Simulation summary

Q: What does HSE06-D3(BJ)//r²SCAN+rVV10 give for the reaction AsH3(g) → AsH2* + H* (dissociative adsorption) at two neighbouring rebonded atoms at a step's foot (bare Si and bare Si) on clean 2×1-reconstructed Si(001) surface containing rebonded SB steps (4.73 nm² simulation cell) (remark: r2SCAN+rVV10 missed its lab check on barriers; a structure isn't fully relaxed; the steps were kept buckled, though a level form with spins is lower in some methods)?
A: The reverse barrier is 2.30 eV.

Task: estimate the HSE06-D3(BJ)//r²SCAN+rVV10 with a ωB97M-V cluster correction result for the etch step (*O)2SiF2 + ClF3(g) → (*O)SiF3 + *OClF2 (ClF3 breaking the Si-O back bond; once the site has reacted with 1 HF) on α-cristobalite SiO2(101) with 4.9 F per nm² (1.63 nm² cell) (remark: r2SCAN+rVV10 missed its lab check on barriers; a lower path may exist; other bonds change too).
Answer: reverse barrier 0.81 eV